DFT results

Compound  Symmetry  System  Theory  Remark  Result
FeCo3  #123  -  r2SCAN  -  lattice parameter a 2.471 Å; lattice parameter c 7.261 Å
ZrSnTe  P4/nmm  -  MACE-MPA-0 (machine-learned potential)  -  volume 24.4 Å³/atom
GaAl3N4  C222  neutral N vacancy (next to 2 Al and 2 Ga), under -2.4% of biaxial strain in the (110) plane ({100} on the underlying cubic axes), 32-atom cell  LDA  doubtful  total spin magnetic moment of the cell 0.184 μB; maximum atom-resolved spin moment 0.043 μB
Sb4Se3Te3  P-1  As substituting for Se (3-fold site), 1 in 9  PBE+D3(BJ)  -  lattice parameter a 4.133 Å; unit cell dimension b 7.132 Å; lattice parameter c 10.00 Å; avg. dopant–NN distance (3 neighbors) 2.761 Å; volume change per atom -0.883 %
C1b MnPtSb (1 1 0) surface  -  6.6 Å thick layer  PBEsol  -  total magnetic moment per atom 1.36 μB per atom
In3Al2GaSe6  -  sheet  PBEsol  -  harmonic average of the effective mass of holes over crystal directions 2.847 m0; E_mix (reference: InGaSe2 and InAlSe2 sheets of the same type) -7.868 meV atom⁻¹
hexagonal diamond Sn (0001) surface  #194  H-terminated 7.6 Å slab  PBEsol  -  surface energy referenced to the bulk and molecular H2 0.379 J/m^2
C54 TiSi2 (0 0 1) surface  #70  6.4 Å thick layer  LDA  doubtful: it includes the strain energy of another functional's geometry  surface energy γ 2.31 J/m^2
NbWSSe3  #25  -  optB88-vdW  doubtful: the cells may differ in a second way, such as a distortion that only some of them made, so their differences needn't come from the stated change  density of states within about 0.4 eV of the Fermi energy 0.426 states/eV per atom
In2CS (11-20) surface  #160  9.6 Å thick layer  PBE0  -  calculated min. direct gap 1.482 eV
K2MgH2F2 (0 0 1) surface  #139  19.9 Å thick layer  HSE06@PBE  -  calculated min. direct gap 4.663 eV
tetragonal gamma-LiAlO2 (0 0 1) surface  -  7.9 Å thick layer  PW91  -  electron affinity 2.63 eV